Simulation summary

Q: What does r²SCAN+U+rVV10 give for MnTlBr<sub>3</sub> [No. 62]?
A: The main component V<sub>zz</sub> of the EFG tensor at Tl is -3.87 ×10²¹ V/m², the Tl quadrupolar asymmetry parameter η<sub>Q</sub> is 0.05, the main component V<sub>zz</sub> of the EFG tensor at Mn is -1.34 ×10²¹ V/m², the Mn quadrupolar asymmetry parameter η<sub>Q</sub> is 0.92, the unsigned quadrupole coupling constant (QCC) of Mn is 10.7 MHz and the maximum manganese nuclear quadrupole resonance (NQR) frequency is 2.87 MHz.